crystal & symmetry & functional & result \\
\hline
MgSb2F12 & P-1 & r2SCAN+rVV10 & magnitude of C$_{Q}$(Sb) 69.7 MHz; highest nuclear quadrupole resonance frequency of antimony 20.7 MHz \\
K$_{3}$H$_{2}$Br & P$\bar{3}$m1 & r2SCAN+rVV10 & magnitude of C$_{Q}$(Br) 37.6 MHz; highest nuclear quadrupole resonance frequency of bromine 18.8 MHz \\
MnTi$_{2}$Te$_{4}$ & C2/m & r²SCAN & magnitude of C$_{Q}$(Ti) 15.9 MHz; highest nuclear quadrupole resonance frequency of titanium 3.40 MHz \\
Sc$_{3}$Ni$_{2}$In$_{3}$ & P$\bar{6}$2m & r²SCAN & magnitude of C$_{Q}$(Ni) 17.6 MHz; highest nuclear quadrupole resonance frequency of nickel 8.81 MHz; zz component of the In electric-field-gradient tensor in its principal axis system -10.9 ×10²¹ V/m²; η of the EFG at In 0.49; magnitude of C$_{Q}$(In) 204 MHz; highest nuclear quadrupole resonance frequency of indium 33.4 MHz \\